{"formula": "α-cristobalite SiO2(101) with 4.9 single silanols per nm²", "case": "surface O atom (bonded to Si, and to V of the adsorbate; 0.1 Å above the adsorbate-free surface's top heavy atom) beside the adsorbed product of the step O-VOCl2* + H2O → O-VCl2(OH)2* (earlier: VOCl3 binds at O-H and loses Cl as HCl), coverage 0.61 per nm²", "xc": "r2SCAN+rVV10", "remark": "the product may have lower forms", "bond length O-Si [Å]": 1.63, "bond length O-V (to the adsorbate) [Å]": 1.75}